## gaseous RhCp(C4H6)⁺, doublet, cation of: (butadiene)(cyclopentadienyl)rhodium
ωB97X-D3(BJ) results
shortest Rh–C bond length (central atom to ligand): 2.159 Å
longest centre–ligand distance r<sub>max</sub>(Rh–C): 2.224 Å
C4H6-Rh-Cp angle: 162 degrees